DFT results

With r²SCAN, we obtain for a (2 0 1̄)-oriented La₃O₃Se surface (space group C2/m, No. 12) (remark: perhaps lowered by a distortion) a specific surface energy of 0.68 J/m^2.
Calculations on a (1 1 2̄)-oriented Rb₂MoO₄ surface (space group C2/m, No. 12) with r2SCAN+rVV10 yield a specific surface energy of 0.36 J/m^2.
Calculations on a (2 0 1)-oriented Sc₄Se₃S₂ surface (space group C2/m, No. 12) with r²SCAN yield a specific surface energy of 0.49 J/m^2.
With r²SCAN, we obtain for a (1 0 0)-oriented HgPdP₂O₇ surface (space group C2/c, No. 15) (remark: may be polar) a specific surface energy of 1.25 J/m^2.
With r²SCAN, we obtain for a (1 1 1)-oriented Mg₃Ni₂Ga surface (space group Fd3̄m, No. 227) (no spin) a specific surface energy of 1.22 J/m^2.
With r2SCAN+rVV10, we obtain for the (001) surface of HfZr4N4 (space group I4/m) a specific surface energy of 1.82 J/m^2.
Calculations on a (101̄7)-oriented Bi₃AsTe₆ surface (space group R3m, No. 160) with r2SCAN+rVV10 yield a specific surface energy of 0.40 J/m^2.
Calculations on a (1 0 0)-oriented Y₂MoTe₃O₁₂ surface (space group Pnma, No. 62) with r2SCAN+rVV10 yield a specific surface energy of 0.32 J/m^2.
Calculations on the (111) surface of GdCo2Ni2B (space group Cmmm) with r²SCAN yield a specific surface energy of 2.02 J/m^2.
Calculations on the (100) surface of LiSr4B3N6 (space group Im-3m) with r²SCAN yield a specific surface energy of 1.17 J/m^2.
Calculations on the (100) surface of L12 ScGa3 (space group Pm-3m) with r²SCAN yield a specific surface energy of 1.07 J/m^2.
Calculations on a (011̄2)-oriented ordered Mg₁.₅Cd₁.₅Rh surface (space group R3m, No. 160) with r²SCAN yield a specific surface energy of 1.01 J/m^2.
With r²SCAN, we obtain for a (0 0 1)-oriented Sc₄V₂₃Ge₂₄Sb surface (space group C2, No. 5) a specific surface energy of 1.48 J/m^2.
Calculations on the (12-31) surface of Nb3AsTe3 (space group P63/m) with r²SCAN yield a specific surface energy of 0.73 J/m^2.
With r²SCAN, we obtain for a (0 0 1)-oriented Sc₄In₂C surface (space group I4/mmm, No. 139) a specific surface energy of 0.48 J/m^2.
Calculations on a (0 0 1)-oriented Ca₄CeN₄ surface (space group C2/m, No. 12) with r²SCAN yield a specific surface energy of 0.63 J/m^2.
Calculations on a (1 0 3)-oriented ordered Mg₀.₅Cd₀.₂₅Zn₀.₂₅O surface (space group I4̄2m, No. 121) with r²SCAN yield a specific surface energy of 1.51 J/m^2.
Calculations on the (101) surface of BaWO4 (space group P21/c) with r²SCAN (remark: perhaps lowered by a distortion) yield a specific surface energy of 0.56 J/m^2.
With r²SCAN, we obtain for a (1 1 3)-oriented W₃CoB₃ surface (space group Cmcm, No. 63) (no spin) a specific surface energy of 3.20 J/m^2.
Calculations on the (0001) surface of RbLuSe2 (space group R-3m) with r²SCAN yield a specific surface energy of 0.50 J/m^2.
With r2SCAN+rVV10, we obtain for the (11-24) surface of BiGaTeO6 (space group P-31c) a specific surface energy of 1.10 J/m^2.
Calculations on a (0 0 1)-oriented MgSnAsP surface (space group I2₁2₁2₁, No. 24) with r2SCAN+rVV10 yield a specific surface energy of 0.88 J/m^2.
With r2SCAN+rVV10, we obtain for a (1 0 3)-oriented InSb₂Se surface (space group P4/mmm, No. 123) a specific surface energy of 0.46 J/m^2.
Calculations on a (1 2 1)-oriented orthorhombic perovskite SrZrO₃ surface (space group Pnma, No. 62) with r2SCAN+rVV10 yield a specific surface energy of 1.52 J/m^2.